Calculations on the Cd_Lu defect in fergusonite LuNbO4 (C2/c) (1 in 4) with DFT (r2SCAN) yield a unit-cell edge length a of 7.086 angstrom, a lattice constant b of 10.86 angstrom, a unit cell dimension c of 5.072 angstrom, an average distance from the impurity site to the 8 nearest atoms of 2.386 angstrom and an atomic volume change ΔΩ/Ω0 of 0.906 %.
Calculations on MgFe3C (Pm-3m) with DFT-PBEsol yield a unit-cell edge length a of 3.777 angstrom, a crystallographic density Dx of 6.282 g/cc, a mean nearest-neighbour distance of 2.045 angstrom and an average distance d_avg from Mg to the 12 nearest atoms of 2.671 angstrom.
Calculations on the Hg_Al defect (next to 1 As and 3 P) in ordered In0.4Al0.6P0.4As0.6 (Cm) (1 in 15) with DFT (r2SCAN) yield a unit-cell edge length a of 13.53 angstrom, a lattice constant b of 4.084 angstrom, a unit cell dimension c of 9.990 angstrom, an average distance from the impurity site to the 4 nearest atoms of 2.572 angstrom and an atomic volume change ΔΩ/Ω0 of 0.780 %.
Calculations on ordered ZnS0.125Se0.875 (P3m1) with DFT (r2SCAN) yield a unit-cell edge length a of 3.976 angstrom and a unit cell dimension c of 26.13 angstrom.